orthorhombic InZnAsSe (Pmn21, #31) (donors: 5, acceptors: 5, bias: 0.3) was studied in Kwant, on bands from HSE06 with spin-orbit coupling, where its tunneling current density at 0.3 V reverse bias equals 5.73 log₁₀ of A/cm², its tunnelling resistance at zero bias equals -5.6 log₁₀ of Ω cm² and its forward-bias peak tunneling current equals 4.1 log₁₀ of A/cm². Within Kwant, on bands from HSE06 with spin-orbit coupling, orthorhombic Ag5CsS3 (Pmma, #51) (plane: (0 1 0), donors: 10, acceptors: 10, bias: 0.3, permittivity: 22.4) (remark: with a chosen permittivity of 22.4) is found to have a tunneling current density at 0.3 V reverse bias of 4.9 log₁₀ of A/cm², a tunnelling resistance at zero bias of -3.9 log₁₀ of Ω cm² and a forward-bias peak tunneling current of 1.99 log₁₀ of A/cm². tetragonal barium triselenide (P-421m, #113) was studied in Kwant, on bands from HSE06 with spin-orbit coupling, where its tunneling current density at 0.3 V reverse bias equals 0.0 log₁₀ of A/cm². Within Kwant, on bands from r2SCAN with spin-orbit coupling, antiperovskite BiCa3N (donors: 5, acceptors: 5, bias: 0.3) is found to have a tunneling current density at 0.3 V reverse bias of 7 log₁₀ of A/cm², a tunnelling resistance at zero bias of -7.1 log₁₀ of Ω cm² and a forward-bias peak tunneling current of 5.6 log₁₀ of A/cm². Within Kwant, on bands from HSE06 with spin-orbit coupling, orthorhombic NiK2P2 (Cmcm, #63) (remark: or less) is found to have a tunneling current density at 0.3 V reverse bias of -6 log₁₀ of A/cm². Within Kwant, on bands from HSE06 with spin-orbit coupling, rhombohedral Cu3Ca2SbO6 (R-3c, #167) is found to have a tunneling current density at 0.3 V reverse bias of -3.9 log₁₀ of A/cm². tetragonal AlSr2SbO6 (I4/m, #87) (donors: 5, acceptors: 5, bias: 0.3) was studied in Kwant, on bands from HSE06 with spin-orbit coupling (remark: or less), where its tunneling current density at 0.3 V reverse bias equals -6 log₁₀ of A/cm² and its forward-bias peak tunneling current equals -6 log₁₀ of A/cm². Within Kwant, on bands from HSE06 with spin-orbit coupling, monoclinic BiSb3S6 (P21/m, #11) (plane: (-1 0 2), donors: 5, acceptors: 5, bias: 0.3) (remark: or less) is found to have a tunneling current density at 0.3 V reverse bias of -6 log₁₀ of A/cm². Within Kwant, on bands from HSE06 with spin-orbit coupling, InGeCl3 (R3c) (remark: or less) is found to have a tunneling current density at 0.3 V reverse bias of -6 log₁₀ of A/cm². Within Kwant, on bands from HSE06 with spin-orbit coupling, PbFCl-type calcium fluorochloride (remark: or less) is found to have a tunneling current density at 0.3 V reverse bias of -6 log₁₀ of A/cm². Within Kwant, on bands from HSE06 with spin-orbit coupling, rhombohedral AlSiP (R3m, #160) (plane: (0 1 2), donors: 5, acceptors: 5, bias: 0.3) (remark: or less, for an indirect gap, without phonons) is found to have a tunneling current density at 0.3 V reverse bias of -6 log₁₀ of A/cm² and a forward-bias peak tunneling current of -6 log₁₀ of A/cm². tetragonal CuRb5O2S (P4/mmm, #123) was studied in Kwant, on bands from HSE06 with spin-orbit coupling, where its tunneling current density at 0.3 V reverse bias equals -3.4 log₁₀ of A/cm². Within Kwant, on bands from HSE06 with spin-orbit coupling, rhombohedral tricalcium uranate (R-3, #148) (remark: or less) is found to have a tunneling current density at 0.3 V reverse bias of -6 log₁₀ of A/cm². Within Kwant, on bands from HSE06 with spin-orbit coupling, monoclinic CuRbBr2 (C2/c, #15) (donors: 10, acceptors: 10, bias: 0.3) is found to have a tunneling current density at 0.3 V reverse bias of -2.2 log₁₀ of A/cm² and a tunnelling resistance at zero bias of 4.15 log₁₀ of Ω cm².